First-principles data

Ba3GeO5 (#215), holes by HSE06+SOC → thermopower at 900 K for a doping level of 1e+18 cm⁻³ 848 uV/K, thermopower at 900 K for a doping level of 1e+19 cm⁻³ 649 uV/K, thermopower at 900 K for a doping level of 1e+20 cm⁻³ 450 uV/K, thermopower at 900 K for a doping level of 1e+21 cm⁻³ 250 uV/K
Pd4Zr2HfSb4 (#121), electrons by HSE06+SOC → thermopower at 900 K for a doping level of 1e+18 cm⁻³ -348 uV/K, thermopower at 900 K for a doping level of 1e+19 cm⁻³ -437 uV/K, thermopower at 900 K for a doping level of 1e+20 cm⁻³ -270 uV/K, thermopower at 900 K for a doping level of 1e+21 cm⁻³ -126 uV/K
hexagonal diamond Si, electrons by r²SCAN+SOC (remark: The undoped crystal's own electrons and holes change the coefficient by 10 μV/K or more up to 10¹⁸ per cm³ at 600 K and up to 10¹⁹ at 900 K, and the second set's often at heavier doping and lower temperature too. Those values hang on the gap, and on giving electrons and holes the same relaxation time. r2SCAN usually makes a gap too narrow. HSE06 gives these bands a gap of 0.95 eV) → thermopower at 900 K for a doping level of 1e+18 cm⁻³ -252 uV/K, thermopower at 900 K for a doping level of 1e+19 cm⁻³ -445 uV/K, thermopower at 900 K for a doping level of 1e+20 cm⁻³ -290 uV/K, thermopower at 900 K for a doping level of 1e+21 cm⁻³ -132 uV/K
Y3ScO6 (Cmc21), holes by r²SCAN+SOC → thermopower at 900 K for a doping level of 1e+18 cm⁻³ 796 uV/K, thermopower at 900 K for a doping level of 1e+19 cm⁻³ 597 uV/K, thermopower at 900 K for a doping level of 1e+20 cm⁻³ 400 uV/K, thermopower at 900 K for a doping level of 1e+21 cm⁻³ 208 uV/K
MoMgCa2O6 (#14), electrons by HSE06+SOC → thermopower at 900 K for a doping level of 1e+18 cm⁻³ -799 uV/K, thermopower at 900 K for a doping level of 1e+19 cm⁻³ -600 uV/K, thermopower at 900 K for a doping level of 1e+20 cm⁻³ -403 uV/K, thermopower at 900 K for a doping level of 1e+21 cm⁻³ -212 uV/K
TiSrSi2O7 (#63), electrons by r²SCAN+SOC → thermopower at 900 K for a doping level of 1e+18 cm⁻³ -806 uV/K, thermopower at 900 K for a doping level of 1e+19 cm⁻³ -608 uV/K, thermopower at 900 K for a doping level of 1e+20 cm⁻³ -409 uV/K, thermopower at 900 K for a doping level of 1e+21 cm⁻³ -207 uV/K
β-K2SO4, electrons by HSE06+SOC → thermopower at 900 K for a doping level of 1e+18 cm⁻³ -550 uV/K, thermopower at 900 K for a doping level of 1e+19 cm⁻³ -354 uV/K, thermopower at 900 K for a doping level of 1e+20 cm⁻³ -169 uV/K
alpha-Si3N4, holes by r²SCAN+SOC → thermopower at 900 K for a doping level of 1e+18 cm⁻³ 721 uV/K, thermopower at 900 K for a doping level of 1e+19 cm⁻³ 522 uV/K, thermopower at 900 K for a doping level of 1e+20 cm⁻³ 322 uV/K, thermopower at 900 K for a doping level of 1e+21 cm⁻³ 112 uV/K
zinc-blende ZnSe (#216), electrons by r²SCAN+SOC → thermopower at 900 K for a doping level of 1e+18 cm⁻³ -378 uV/K, thermopower at 900 K for a doping level of 1e+19 cm⁻³ -192 uV/K, thermopower at 900 K for a doping level of 1e+20 cm⁻³ -66 uV/K
Y6SeO12 (#148), holes by r²SCAN+SOC → thermopower at 900 K for a doping level of 1e+18 cm⁻³ 856 uV/K, thermopower at 900 K for a doping level of 1e+19 cm⁻³ 658 uV/K, thermopower at 900 K for a doping level of 1e+20 cm⁻³ 460 uV/K, thermopower at 900 K for a doping level of 1e+21 cm⁻³ 261 uV/K
Ba3InRhO6 (R-3c), holes by r²SCAN+SOC → thermopower at 900 K for a doping level of 1e+18 cm⁻³ 814 uV/K, thermopower at 900 K for a doping level of 1e+19 cm⁻³ 616 uV/K, thermopower at 900 K for a doping level of 1e+20 cm⁻³ 417 uV/K, thermopower at 900 K for a doping level of 1e+21 cm⁻³ 217 uV/K
RuVAs (#216), holes by r²SCAN+SOC (remark: The undoped crystal's own electrons and holes change the coefficient by 10 μV/K or more up to 10¹⁹ per cm³ at 600 K and up to 10²⁰ at 900 K, and the second set's often at heavier doping and lower temperature too. Those values, of which some even have their sign reversed, hang on the gap, and on giving electrons and holes the same relaxation time. r2SCAN usually makes a gap too narrow. HSE06 gives these bands a gap of 1.08 eV) → thermopower at 900 K for a doping level of 1e+18 cm⁻³ -24 uV/K, thermopower at 900 K for a doping level of 1e+19 cm⁻³ 44 uV/K, thermopower at 900 K for a doping level of 1e+20 cm⁻³ 322 uV/K, thermopower at 900 K for a doping level of 1e+21 cm⁻³ 208 uV/K